Calculated properties

crystal & case & theory & remark & ionisation energy of occupied level 1, counted from the highest, degenerate levels grouped [eV] & ionisation energy of occupied level 2, counted from the highest, degenerate levels grouped [eV] & ionisation energy of occupied level 3, counted from the highest, degenerate levels grouped [eV] & ionisation energy of occupied level 4, counted from the highest, degenerate levels grouped [eV] & ionisation energy of occupied level 5, counted from the highest, degenerate levels grouped [eV] & ionisation energy of occupied level 6, counted from the highest, degenerate levels grouped [eV] \\
\hline
gaseous TiMeCl2 & name: dichloro(methyl)titanium & G0W0@ωB97X-D3(BJ)//ωB97X-D3(BJ) & not checked against measurements & 9.0 & 10.6 & 10.7 & 12.0 & 12.2 & 12.3 \\
gaseous Mo(CO)4(SMe2) & name: tetracarbonyl(dimethyl sulfide)molybdenum & G0W0@ωB97X-D3(BJ)//ωB97X-D3(BJ) & not checked against measurements & 7.4 & 7.6 & 10.3 & 12.7 & 13.2 & 13.8 \\
gaseous Lu(OH)2 & name: dihydroxolutetium & G0W0@ωB97X-D3(BJ)//ωB97X-D3(BJ) & not checked against measurements & 6.2 & 11.3 & 11.5 & 15.2 & 15.4 & 15.8 \\